In3Sc, (111) film, approx. thickness 13 Å, Ga instead of the outermost In
functional: GGA-PBEsol
mean distance to the nearest neighbour: 3.022 Å
height between the outermost atoms: 10.21 Å
distance from a replaced site to the nearest atom of the rest of the film: 3.047 Å

beta-Si2Sr, neutral V_Sr, Sr-rich case, periodic cell with 30 atoms
functional: SevenNet-0 (machine-learned potential)
defect formation energy: 2.19 eV

L12 AlFe3, neutral Fe_Al, supercell of 32 atoms
functional: LDA
density of states within about 0.4 eV of the Fermi level: 0.765 states/eV per atom
spin polarisation near the Fermi level: -43.08 %
net spin moment of the cell: 58.77 μB
largest spin moment on one atom: 2.683 μB

(010)-oriented Ga5InP6 surface (Cm), 11.7 Å slab
functional: r²SCAN
ionization potential: 5.58 eV

AlB2 (P6/mmm)
functional: PET-OMat-S (machine-learned potential)
volume: 8.6 Å³ per atom

Br2Ca4I2Si (P-42m)
functional: LDA
remark: doubtful: the gap is so narrow that the bands may be inverted
mean electron mass: 0.19 electron masses

CsBi2 (Fd-3m), Sb substituting for Bi, 1 in 16
functional: GGA-PBEsol
remark: doubtful
density of states within about 0.4 eV of the Fermi level: 0.469 states/eV per atom

ordered K0.5Li0.5BiO3 (R32)
functional: r²SCAN
remark: doubtful
hole mass (harmonic mean over directions): 2.850 m_e

InGaAl2O6 (R3)
functional: SevenNet-0 (machine-learned potential)
energy of formation: -2.34 eV per atom

ordered ZnTe0.5Se0.25S0.25 (P-42m), neutral S_Se, 32-atom supercell, referenced to the pure elements
functional: PET-MAD-S 1.6 (machine-learned potential)
defect formation energy: -0.13 eV

CoFeScTa (P4mm)
functional: SevenNet-l3i5 (machine-learned potential)
energy of formation: -0.31 eV per atom

(111)-oriented Si surface, 6.3 Å slab, dangling bonds saturated with H
functional: PBE0@PBE
theoretical smallest direct gap: 3.442 eV
observed: bulk Si (Fd-3m): smallest direct gap 3.5 eV (298 K, at zone centre)